cubic Ti<sub>4</sub>Ni<sub>3</sub>PtGe<sub>4</sub> [#215] was studied in HISS, where its mean electron effective mass equals 0.55 m_e.

Within TASK, a two-dimensional structure of monoclinic Ca<sub>2</sub>HgBr<sub>6</sub> [#12] (1-layer) is found to have an electron affinity of 4.4 eV.

Within DFT (PBEsol), a thin (10-11)-oriented layer of Rb<sub>2</sub>HfCl<sub>6</sub> (~12 Å slab cut parallel to {111} of the cubic parent structure, with Cs occupying the outermost Rb sites) is found to have an ionization energy of 6.7 eV.

Within DFT (r2SCAN), a neutral Sn vacancy in Hf3C2Sn [P63/mmc] (36-atom cell) is found to have a density of states within about 0.4 eV of the Fermi level of 0.312 states/eV per atom.

La substituting for Sr (6-fold site) in Sr3Ga2As4 [C2/c] (1 in 12) was studied in DFT (r2SCAN), where its lattice constant a equals 13.51 Å, its lattice constant b equals 10.55 Å, its lattice constant c equals 6.835 Å, its mean distance from the doped site to its 6 nearest neighbours equals 3.084 Å and its change in volume per atom equals -0.077 %.

Cu8In [I4/mmm] was studied in DFT (r2SCAN), where its volume equals 13 Å³/atom.

Within LDA+U, the (010) surface of CsZnAs [C2/m] (4.2 Å film) (remark: doubtful: it includes the strain energy of another functional's geometry) is found to have a surface energy of 0.6 J/m2.

Within DFT (r2SCAN), a neutral V<sub>Zn</sub> center (6-fold site) in hexagonal CaZn<sub>2</sub> [#194] (Zn-rich limit, 36-atom supercell) is found to have a formation energy of 1.6 eV.

Within DFT (r2SCAN), Pb6 S1 Se1 Te4 [P1] is found to have a lattice constant a of 4.521 Å, a lattice constant b of 9.153 Å and a lattice constant c of 10.07 Å.

Within DFT (PBEsol), a (111)-oriented cubic Ta<sub>2</sub>Co<sub>6</sub>B surface [#225] (film 8.5 angstroms in thickness) is found to have a work function of 5.2 eV.

Within hybrid DFT (HSE06), a (001)-oriented monoclinic KAlS<sub>2</sub> surface [#15] (film 7.6 angstroms in thickness) is found to have a mean distance to the nearest neighbour of 2.434 Å, a distance between the film's outermost nuclei of 6.372 Å and a shortest distance between two atoms of 2.089 Å.

HfTi3Ni2Si4 [Amm2] was studied in MS-B86bl, where its density of states within about 0.4 eV of the Fermi level equals 0.507 states/eV per atom and its energy of mixing from Ti2NiSi2 and Hf2NiSi2 in the P4/mbm structure equals 1.841 meV/atom.

Within r2SCAN+D3(BJ), a Sb<sub>Se</sub> center (next to 3 Zr) in trigonal ZrPtSe<sub>2</sub>Te<sub>2</sub> [#156] (substitution level 1/8) is found to have a substitution energy of 2.0 eV.

Within BEEF-vdW, rhombohedral CdGa<sub>4</sub>Bi<sub>4</sub>S [#160] (remark: doubtful: it includes the strain energy of another functional's geometry) is found to have a formation energy of -0.1 eV/atom.

A neutral Al vacancy (site 2 of 2) in Al2AsSb [Pmc21] (64-atom cell, from the pure elements) was studied in MACE-MPA-0 (machine-learned potential), where its formation energy equals 2.1 eV.

The (100) surface of MgIrGe [P4/nmm] (10.2 Å film) was studied in hybrid DFT (HSE06), where its work function equals 4.4 eV.